Computed values

GGA-PBEsol predicts that a sheet of PtSe2 has a valence band maximum below the vacuum level of 5.72 eV. GGA-PBEsol predicts that a sheet of ZrSSe (remark: doubtful) has a valence band maximum below the vacuum level of 5.76 eV. LAK gives a 2D form of TiHf₃SSe₇ (biaxially strained in plane by +2%) a valence band maximum below the vacuum level of 5.97 eV. GGA-PBE gives a 2D form of SnGeBi₄Te₈ (uniaxial strain of +3% in the sheet plane, transverse to the shortest primitive vector) a valence band maximum below the vacuum level of 5.04 eV. GGA-PBE gives a 2D form of SnSe₂ (biaxially strained in plane by +3%) a valence band maximum below the vacuum level of 6.47 eV. HSE gives a 2D form of ZrHfSe₄ (+3% uniaxial strain along the shortest lattice vector, other dimensions fixed) a valence band maximum below the vacuum level of 5.96 eV. rev-vdW-DF2 predicts that a 2D form of GeSb₂Se₄ (remark: doubtful) has a valence band maximum below the vacuum level of 5.05 eV. GGA-PBEsol gives a 2D form of InSb₃Se₄Te₂ (lattice fixed to that of BiSb₃Se₄Te₂) (remark: doubtful) a valence band maximum below the vacuum level of 5.42 eV.